Calculated properties

DFT (r2SCAN) run on O vacancy in the vicinity of the a-InGaZnO4/a-SiO2 interface, site with 1 Ga and 2 In neighbors in amorphous InGaZnO4, 4.2 Å away from interface 1 (remark: one site in one model; one charge is only metastable; the glass itself may hold the carrier; a nearby site is lower; a lower state of another sort isn't counted; a lower structure may be missing; the same calculation in HSE06 missed its lab check) finished: Fermi level above the amorphous InGaZnO4 VBM at which charge states +2 and +1 have equal formation energy = 1.87 eV
HISS run on H-decorated O vacancy near the interface of amorphous Al2O3 on amorphous InGaZnO4, depth in a-InGaZnO4 = 1.5 Å, relative to interface 1 (remark: one site in one model; the glass itself may hold the carrier; the passivant doesn't stay bonded at the defect; a nearby site is lower; a lower state of another sort isn't counted; the same calculation in HSE06 missed its lab check) finished: Fermi level above the amorphous InGaZnO4 VBM at which charge states +3 and +1 have equal formation energy = 3.24 eV
TASK run on V_O + 2 H near the a-HfO2/a-InGaZnO4 interface, depth in a-HfO2 = 0.0 Å, relative to interface 1 (remark: one site in one model; one charge is only metastable; the glass itself may hold the carrier; the passivant doesn't stay bonded at the defect; includes a wider rearrangement of the stack; its depth differs with its charge; the same calculation in HSE06 missed its lab check) finished: Fermi level above the amorphous InGaZnO4 VBM at which charge states +4 and +2 have equal formation energy = 2.71 eV